{"formula": "HgZnSeTe", "sg": "R3m", "xc": "Stillinger-Weber (force field)", "mean atomic volume [Å³/atom]": 28.2}
{"formula": "CaCO3", "sg": "Pnma, No. 62", "case": "+2.4% biaxial strain in the (001) plane, other dimensions held", "xc": "r²SCAN", "remark": "doubtful", "harmonic mean of the directional hole effective masses [m_e]": 3.031}